Compound, Space group, System, Method, Remark, Result
gas-phase reaction MoO₂I₂ + HCOOH → MoO₂(HCOO)I + HI, -, -, transition-state theory with Eckart tunneling on ωB97M-V//ωB97X-D3(BJ), this method missed its lab check on rates, "log10 of the rate constant in cm³ molecule⁻¹ s⁻¹ (100 °C, high-pressure limit) -21.6; log10 of the rate constant in cm³ molecule⁻¹ s⁻¹ (200 °C, high-pressure limit) -20.1; log10 of the rate constant in cm³ molecule⁻¹ s⁻¹ (300 °C, high-pressure limit) -19.1; log10 of the rate constant in cm³ molecule⁻¹ s⁻¹ (400 °C, high-pressure limit) -18.4"
wet-etch step in which HF in water breaks the Ge-O bond of the GeO₂ cluster model Ge(OGeH₃)(OH)₂-OGeH₃, -, "3 additional explicit water molecules, 1 M etchant, associative mechanism", r2SCAN-D4/SMD//B3LYP-D4, this method missed its lab check, Gibbs energy of the product complex relative to the separated reactants (25 °C) 9.2 kJ/mol
reduced-density amorphous InGaZnO₄ (ρ = 5.24 g cm⁻³), -, "O atom (bonded to 1 In, 1 Ga and 1 Zn at 1.82 to 2.08 Å), pristine structure from quench run 7", r2SCAN meta-GGA, such values missed their lab check; a learned potential made the glass, quadrupole coupling C_Q of ¹⁷O 4.33 MHz; field-gradient asymmetry η 0.22
decomposition of surface-bound SiCl₂CH₃ to surface-bound CH₃ and SiCl₂ on silicon-terminated C54-TiSi₂(111), -, -, r2SCAN+rVV10//rev-vdW-DF2, not checked against measurements, reaction energy (each species adsorbed separately) 0.30 eV
p(2×2) asymmetric-dimer reconstruction of clean Si(100), -, "O atom (bonded to C; 4.2 Å above the adsorbate-free surface's top heavy atom; one of 3 alike) of intact adsorbed Mo(CO)6, at a coverage of 0.85/nm²", r2SCAN+rVV10, "at best metastable, as a reacted form is lower", bond length O-C 1.14 Å
initially clean Pt(111) after adsorption of 11.2 Br atoms per nm², -, "reaction HBr(g) → Br(surface) + 1/2 H2(g), 0.80 nm² surface cell", r2SCAN+rVV10, "this method missed its lab check; a rebuilt layer, which a real surface needn't reach; r2SCAN+rVV10's magnetism here may be an artefact", mean reaction energy (from zero up to this coverage) -0.68 eV
monoclinic HfO2, P21/c, "interstitial Fe, charge +3, 3 unpaired electrons, no free-carrier scattering, 1e20 defects/cm³, axes a < b < c", r2SCAN + T-matrix and Boltzmann transport, this method missed its lab check on dopants that give free carriers; the defect's scattering is probably a little low; leaves out scattering by the defect's spin or reorientation; the host's anharmonic force constants fit less well than usual, lattice thermal conductivity at 300 K (along a) 10.5 W/(m K); lattice thermal conductivity at 300 K (along b) 11.2 W/(m K); lattice thermal conductivity at 300 K (perpendicular to a and b) 8.97 W/(m K)
zincblende Ge₀.₅Si₀.₅, F4̄3m, substitutional Cu impurity at the Ge site (CuGe), DD-RSH-CAM, less sure for a partly filled d or f shell; this method missed its lab check, transition level above valence band (-1/-2) 0.68 eV; transition level below conduction band (-1/-2) 0.33 eV